First-principles data

ordered In₀.₅Al₀.₅P in P4̄m2, cadmium atom occupying an indium lattice site (Cd_In)
functional: DD-RSH-CAM
remark: this charge state isn't settled
nearest-neighbor Cd-P distance (charge state 0): 2.53 Å
Cd dopant offset from the lattice site at q = 0: 0.06 Å
nearest-neighbor Cd-P distance (charge state -1): 2.55 Å
Cd dopant offset from the lattice site at q = -1: 0.00 Å